We ran HSE06 on r2SCAN+rVV10 geometries on substitutional Nb_Hf defect at the (100) 180° domain wall of Pca2_1 HfO₂ (reversed-tetragonal wall with registered polar layers, Q = +1, defect located at (0, 0, 0) in the non-polar parent's cell, one defect per 51 Å² of domain wall, DW motion with oxygen crossing the cation layer) (remark: not checked against measurements) and found that its barrier for the same area of wall without the defect is 0.097 eV. We ran r2SCAN on r2SCAN+rVV10 geometries on an O-site vacancy at the (010)-plane 180° domain wall in Pca2₁ orthorhombic HfO₂ (with the tetragonal pattern kept and the polar layers in register, at +1% biaxial strain across the polar axis, charge +2, defect at (0.25, 0.75, 0.25) of the non-polar parent's cell, 3-fold O site, one defect per 53 Å² of wall, wall moving with oxygen staying in its cation tetrahedron) (remark: not checked against measurements) and found that its barrier for the same area of wall without the defect is 0.330 eV.